DFT results

4H-SiC in P63mc, N–O complex (N_i–O_i), 4H polytype, charge 0, spin 1/2, about Cs symmetry, nucleus: C with 4 Si at 1.84 to 1.93 Å, 3.14 Å from the atom with the most spin, mean of 2 alike
functional: PBEsol on HSE06 geometries
remark: this charge is never the stable one
isotropic HFCC for ¹³C: 29.3 MHz
¹³C anisotropic hyperfine parameter b (A∥ = a + 2b): 4.67 MHz
atomic spin population (Voronoi partitioning): 0.046 electrons

C in Fd-3m, Cl substitutional (Cl_C), charge -1, spin 1, about C2v symmetry, nucleus: C with 4 C at 1.48 to 1.56 Å, 1.48 Å from the atom with the most spin, mean of 4 alike
functional: r2SCAN on HSE06 geometries
remark: in a test radical the isotropic part was over 25% off the all-electron value
isotropic HFCC for ¹³C: -12.4 MHz
¹³C anisotropic hyperfine parameter b (A∥ = a + 2b): 0.51 MHz